r²SCAN gives NiPt₂Co(100) in I4/mmm (film thickness 9.4 Å) an E_vac − EF of 5.08 eV. HSE gives the (11-20) surface of Hf4GeC2Bi in P-6m2 (5.0 Å film) an E_vac − EF of 3.68 eV. BEEF-vdW predicts that a (110) thin film of AgPt (approximately 8 Å thick, {100} in cubic notation) has an E_vac − EF of 5.05 eV. r²SCAN+SOC predicts that the (10-10) surface of AuBi2Sb in R-3m (11.2 Å film) has an E_vac − EF of 4.40 eV. GGA-PBEsol gives GaCo₃Mg₂(10-10) in P6₃/mmc (film thickness 12.6 Å) an E_vac − EF of 3.89 eV. r²SCAN gives CuAgCo(100) in C2/m (film thickness 11.9 Å) an E_vac − EF of 4.07 eV. HSE gives a (110) thin film of AlCu₄ (approximately 12 Å thick, {210} in cubic notation) an E_vac − EF of 4.14 eV. r²SCAN+SOC gives the (010) surface of PtSn2 in P21/c (13.1 Å film) an E_vac − EF of 4.25 eV. r²SCAN gives a (0001) slab of manganese metal (Mn) in P6₃/mmc (film thickness 15.9 Å) an E_vac − EF of 5.15 eV. Measurements on Mn (I-43m) find a work function of 4.1 eV (photoelectric). r²SCAN predicts that the point defect V_S× (site 4 of 7) in a sheet of ordered HfS₁.₇₅Se₀.₂₅ (36-atom host supercell) (remark: doubtful) has an E_vac − EF of 4.87 eV. GGA-PBEsol predicts that the (11-20) surface of LaYBi2 in R-3m (6.8 Å film) has an E_vac − EF of 3.64 eV. GGA-PBEsol predicts that ZnAu(001) in P2₁3 (film thickness 10.0 Å) has an E_vac − EF of 4.71 eV. LDA predicts that Cu₃Ni(11-20) in P-6m2 (film thickness 3.7 Å) has an E_vac − EF of 4.58 eV. HSE gives the (010) surface of MnAl2 in Fddd (7.9 Å film) (remark: doubtful) an E_vac − EF of 4.68 eV. HSE gives Sc₂GeSe(10-10) in R-3m (film thickness 4.4 Å) an E_vac − EF of 3.52 eV. vdW-DF-C09 gives the (110) surface of Fe2CoPd3 in P4/mmm (5.6 Å film) an E_vac − EF of 4.58 eV. GGA-PBEsol gives PdRu₆Nb₅(001) in Immm (film thickness 6.4 Å) an E_vac − EF of 4.77 eV. HISS predicts that In₄AuPd(101) in P4/mmm (film thickness 14.9 Å) has an E_vac − EF of 4.13 eV. HSE gives Zn₄Au₅Ge(110) in P4/mmm (film thickness 6.8 Å) an E_vac − EF of 4.69 eV. r²SCAN predicts that an atomically thin sheet of ordered Hf₀.₇₅Ti₀.₂₅Te₂ in R-3m (3L) has an E_vac − EF of 4.94 eV. optB88-vdW gives a (110) thin film of Pd₂Sr₃Ge₄ (~8 Å thick, indexed on the ordered crystal's axes) an E_vac − EF of 3.59 eV. GGA-PBEsol predicts that Sn₂Ta(010) in Fddd (film thickness 7.3 Å) has an E_vac − EF of 4.20 eV. N12 gives CoCrV₂(110) in P4/mmm (film thickness 6.1 Å) an E_vac − EF of 4.30 eV. optB88-vdW predicts that the (100) surface of SrMg4Ga2 in Cmmm (9.0 Å film) has an E_vac − EF of 3.52 eV. r²SCAN predicts that the (101) surface of TaMoN in P4/nmm (11.4 Å film) has an E_vac − EF of 4.65 eV. r²SCAN gives the (010) surface of Ti2GaGe3 in Amm2 (10.9 Å film) an E_vac − EF of 4.63 eV. r²SCAN+D4 gives Al₂Zn₃Mg₂(110) in C2/m (film thickness 11.1 Å) an E_vac − EF of 3.63 eV. GGA-PBEsol predicts that Fe₂PrSi₂(101) in I4/mmm (film thickness 3.6 Å) has an E_vac − EF of 4.63 eV. GGA-PBEsol gives a (010) thin film of Ga₂Nb₃Ti (ca. 13 Å thick, in the ordered crystal's own setting, outermost Ga sites occupied by Zn) an E_vac − EF of 3.93 eV. r²SCAN+rVV10 gives Mg₆Si₂N(111) in Fm-3m (film thickness 19.5 Å) an E_vac − EF of 4.02 eV. HSE gives a (100) thin film of PdMnYSi₂ (with a thickness of about 8 Å) (remark: doubtful) an E_vac − EF of 4.26 eV. HSE predicts that SnNiY(10-10) in P-62m (film thickness 18.7 Å) has an E_vac − EF of 3.22 eV.